We ran r2SCAN meta-GGA on Al2As3GaInSb [Cm, no. 8] and found that its average distance between Ga and its 4 nearest neighbours is 2.525 Å and its average distance between Al and its 4 nearest neighbours is 2.534 Å. We ran DFT (PBEsol) on the indium gallium phosphide In3GaP4 [Amm2, no. 38] and found that its average volume per atom is 24.0 Å^3/atom.